First-principles data

When TaNiGe (P63mc) is calculated with PET-OMat-S (machine-learned potential), the atomic volume is 15 Å³/atom.
We ran TM on CdGaAlSSe3 (P1) (-1% biaxial strain in the (001) plane) and found that its atomic volume is 24 Å³/atom.
We ran PET-OMat-S (machine-learned potential) on MgZr$_3$Ti$_2$ (P4/mmm, tetragonal) and found that its atomic volume is 21 Å³/atom.
We ran revPBE0 on Al$_6$Si$_5$ (R$\bar{3}$c, rhombohedral) and found that its atomic volume is 19 Å³/atom.